{"formula": "otherwise clean AlN(10-10)", "case": "reaction In(CH3)2* + H* → InCH3* + CH4(g) (elimination from an adsorbed fragment; the group's CH3 leaves with the other site's H) at two bonded surface atoms (Al-H and N-In(CH3)2), 1.23 nm² cell", "xc": "HSE06-D3(BJ)//r²SCAN+rVV10", "remark": "its k-points omit Γ, so the gap may be too wide; the surface rearranged as it relaxed", "theoretical thin-slab band gap with surface states for the starting surface [eV]": 4.10, "vacuum-referenced highest occupied level of the unreacted slab [eV]": -6.29, "vacuum-referenced LUMO level of the slab prior to the reaction [eV]": -2.19}
{"formula": "hydrogen-terminated silicon (110) with one Si-H bond per top-layer atom", "case": "etch step (*Si)(*SiH)2Si(OH) + H2O2(g) → (*Si)(*SiH)Si(OH)2 + *SiH(OH) (H2O2 breaking the Si-Si chain bond), 1.25 nm² cell", "xc": "HSE06-D3(BJ)//r²SCAN+rVV10", "remark": "its k-points omit Γ, so the gap may be too wide", "theoretical electronic band gap of the thin slab prior to the step, with surface states included [eV]": 2.51, "vacuum-aligned HOMO level of the starting slab [eV]": -5.63, "E_LUMO − E_vac of the slab before reaction [eV]": -3.12, "theoretical thin-slab band gap including surface states after the reaction step and removal of any gaseous product [eV]": 2.49, "highest occupied energy level of the slab relative to vacuum after the reaction step and removal of any gaseous product [eV]": -5.39, "lowest unoccupied energy level of the slab relative to vacuum after the reaction step and removal of any gaseous product [eV]": -2.91}
{"formula": "chlorinated α-Al₂O₃(0001) with surface densities of 5.1 nm⁻² terminal Cl and 5.1 nm⁻² bridging OH", "case": "reaction O-H* + TiCl4 → O-TiCl3* + HCl (first ligand exchange), 1.37 nm² cell", "xc": "r²SCAN+rVV10", "theoretical thin-slab band gap with surface states for the starting surface [eV]": 5.96, "theoretical thin-slab band gap including surface states after the reaction and removal of any gaseous product [eV]": 2.31}
{"formula": "Si₀.₅Ge₀.₅(100)-(2×1):H (one H per dimer atom)", "case": "etch step (*GeH)(*Si)2Si(OH) + H2O(g) + H2O(g) → (*Si)2Si(OH)2 + *GeH2 + H2O(g) (H2O breaking the Si-Ge dimer bond, with a second H2O as the proton's relay), at the Si that starts bonded to O at 1.66, Si at 2.35, Si at 2.36 and Ge at 2.47 Å, whose 2.47 Å bond breaks, 1.22 nm² cell", "xc": "HSE06-D3(BJ)//r²SCAN+rVV10", "remark": "its k-points omit Γ, so the gap may be too wide; one random arrangement of the alloy; the saddle may be that of another motion", "theoretical electronic band gap of the thin slab in the transition structure, with surface states included [eV]": 2.01}
{"formula": "(101) surface of α-cristobalite SiO₂ with 4.9 Q³ silanols per nm²", "case": "reaction O-AlMeCl* + N2O → O-AlCl(OMe)* + N2 (oxidant's insertion; following O-H* + AlMe2Cl → O-AlMeCl* + CH4; the grafted Al is bonded to one O and one OH of the surface), 1.63 nm² cell", "xc": "HSE06-D3(BJ)//r²SCAN+rVV10", "theoretical thin-slab band gap with surface states for the starting surface [eV]": 6.39, "vacuum-referenced highest occupied level of the unreacted slab [eV]": -7.99, "vacuum-referenced LUMO level of the slab prior to the reaction [eV]": -1.60, "theoretical thin-slab band gap with surface states for the activated complex [eV]": 3.73, "theoretical thin-slab band gap including surface states after the reaction and removal of any gaseous product [eV]": 6.73, "highest occupied level of the slab relative to the vacuum level after the reaction and removal of any gaseous product [eV]": -8.26}
{"formula": "F-terminated Ge(100)-(2×1) (one F per dimer atom)", "case": "etch step F2(g) → F (on a further Ge and a further Ge) + F (on the site's neighbour Ge), with the surface's Ge-Ge parted (the first reaction of F2 near the Ge-Ge back bond of (*Ge)2(*GeF)GeF), 1.28 nm² cell", "xc": "HSE06-D3(BJ)//r²SCAN+rVV10", "remark": "its k-points omit Γ, so the gap may be too wide", "theoretical electronic band gap of the thin slab prior to the step, with surface states included [eV]": 1.75, "vacuum-aligned HOMO level of the starting slab [eV]": -7.60, "E_LUMO − E_vac of the slab before reaction [eV]": -5.85, "theoretical electronic band gap of the thin slab in the transition structure, with surface states included [eV]": 1.47, "theoretical electronic gap of the thin slab model with surface-bound products, counting surface states [eV]": 1.60}
{"formula": "bare (101̄0)-oriented GaN substrate", "case": "etch step NF3(g) → 3 F (each on 1 Ga) + N (on 1 N), which frees N2, with the surface's Ga-N formed, and Ga-N and Ga-N parted (NF3 breaking its N-F bond), 0.99 nm² cell", "xc": "HSE06-D3(BJ)//r²SCAN+rVV10", "theoretical electronic band gap of the thin slab prior to the step, with surface states included [eV]": 2.82, "vacuum-aligned HOMO level of the starting slab [eV]": -6.32, "E_LUMO − E_vac of the slab before reaction [eV]": -3.50, "theoretical electronic band gap of the thin slab in the transition structure, with surface states included [eV]": 1.55, "theoretical electronic gap of the thin slab model with surface-bound products, counting surface states [eV]": 2.58}
{"formula": "β-Si3N4(0001) with 6.0 Si-H and 6.0 NH per nm²", "case": "etch step (*N)2(*NH)SiH + HF(g) + H2O(g) → (*N)2SiHF···*NH2 + H2O(g) (HF adding across the Si-N back bond (to *NH), with H2O as the proton's relay), 1.50 nm² cell", "xc": "HSE06-D3(BJ)//r²SCAN+rVV10", "theoretical electronic band gap of the thin slab prior to the step, with surface states included [eV]": 4.91, "vacuum-aligned HOMO level of the starting slab [eV]": -5.74, "E_LUMO − E_vac of the slab before reaction [eV]": -0.83, "theoretical electronic band gap of the thin slab in the transition structure, with surface states included [eV]": 4.98, "theoretical thin-slab band gap including surface states after the reaction step and removal of any gaseous product [eV]": 4.97, "highest occupied energy level of the slab relative to vacuum after the reaction step and removal of any gaseous product [eV]": -6.04}
{"formula": "H-saturated diamond(111) with every topmost C atom capped by one H", "case": "etch step (*C)3CH + H2O(g) → (*C)2CH(OH) + *CH (H2O breaking the C-C back bond), 0.88 nm² cell", "xc": "HSE06-D3(BJ)//r²SCAN+rVV10", "remark": "its k-points omit Γ, so the gap may be too wide", "theoretical electronic band gap of the thin slab prior to the step, with surface states included [eV]": 3.75, "vacuum-aligned HOMO level of the starting slab [eV]": -4.41, "E_LUMO − E_vac of the slab before reaction [eV]": -0.66, "theoretical electronic band gap of the thin slab in the transition structure, with surface states included [eV]": 3.39, "theoretical electronic gap of the thin slab model with surface-bound products, counting surface states [eV]": 3.80}
{"formula": "hydroxylated monoclinic ZrO2(001), with 7.5 bridging OH per nm²", "case": "etch step *Zr + *OH + HCl(g) + H2O(g) → *Zr-Cl + H2O(g) + H2O(g) (HCl turning OH into H2O, with H2O as the proton's relay), 1.07 nm² cell", "xc": "HSE06-D3(BJ)//r²SCAN+rVV10", "theoretical electronic band gap of the thin slab prior to the step, with surface states included [eV]": 5.52, "vacuum-aligned HOMO level of the starting slab [eV]": -7.86, "E_LUMO − E_vac of the slab before reaction [eV]": -2.35, "theoretical thin-slab band gap including surface states after the reaction step and removal of any gaseous product [eV]": 4.80, "highest occupied energy level of the slab relative to vacuum after the reaction step and removal of any gaseous product [eV]": -7.65, "lowest unoccupied energy level of the slab relative to vacuum after the reaction step and removal of any gaseous product [eV]": -2.85}
{"formula": "bare (110)-oriented InAs substrate", "case": "etch step HCl(g) → Cl (on 1 In) + H (on 1 As) (HCl splitting its H-Cl bond, starting over In and As), 1.57 nm² cell", "xc": "HSE06-D3(BJ)//r²SCAN+rVV10", "remark": "its k-points omit Γ, so the gap may be too wide", "theoretical electronic band gap of the thin slab prior to the step, with surface states included [eV]": 1.99, "vacuum-aligned HOMO level of the starting slab [eV]": -5.54, "E_LUMO − E_vac of the slab before reaction [eV]": -3.55, "theoretical electronic band gap of the thin slab in the transition structure, with surface states included [eV]": 2.01, "theoretical electronic gap of the thin slab model with surface-bound products, counting surface states [eV]": 1.99}
{"formula": "bare (110)-oriented GaAs substrate", "case": "etch step F2(g) → F (on 1 As) + F (on 1 Ga) (F2 breaking its F-F bond), 1.35 nm² cell", "xc": "r²SCAN+rVV10", "remark": "its k-points omit Γ, so the gap may be too wide", "theoretical electronic band gap of the thin slab prior to the step, with surface states included [eV]": 1.69, "theoretical electronic gap of the thin slab model with surface-bound products, counting surface states [eV]": 1.71}
{"formula": "hydroxylated MgO(111) (13.1 bridging OH nm⁻²)", "case": "etch step *Mg + *OH + HCl(g) + H2O(g) → *Mg-Cl + H2O(g) + H2O(g) (HCl turning OH into H2O, with H2O as the proton's relay), 0.91 nm² cell", "xc": "HSE06-D3(BJ)//r²SCAN+rVV10", "theoretical electronic band gap of the thin slab prior to the step, with surface states included [eV]": 3.84, "vacuum-aligned HOMO level of the starting slab [eV]": -4.51, "E_LUMO − E_vac of the slab before reaction [eV]": -0.67, "theoretical thin-slab band gap including surface states after the reaction step and removal of any gaseous product [eV]": 3.80, "highest occupied energy level of the slab relative to vacuum after the reaction step and removal of any gaseous product [eV]": -5.51, "lowest unoccupied energy level of the slab relative to vacuum after the reaction step and removal of any gaseous product [eV]": -1.71}
{"formula": "clean monoclinic HfO₂ (1̄11) surface", "case": "reaction SiH3(NSi2H6) → SiH3* + NSi2H6* (dissociative adsorption), 1.31 nm² cell", "xc": "HSE06-D3(BJ)//r²SCAN+rVV10", "theoretical thin-slab band gap with surface states for the starting surface [eV]": 5.62, "vacuum-referenced highest occupied level of the unreacted slab [eV]": -7.55, "vacuum-referenced LUMO level of the slab prior to the reaction [eV]": -1.94, "theoretical thin-slab band gap with surface states for the activated complex [eV]": 4.56, "theoretical E_gap (thin slab, incl. surface states, products adsorbed) [eV]": 5.05}